DFT results

The (001) surface of MoFe2B4 (space group Immm) (18.8 Å film) was studied in LDA (VWN) (remark: doubtful: it includes the strain energy of another functional's geometry), where its surface energy σ equals 3.08 J/m2.

The (100) surface of BaFe2PAs (space group I4mm) (7.7 Å film) was studied in LDA (remark: doubtful: it includes the strain energy of another functional's geometry), where its surface energy σ equals 1.69 J/m2.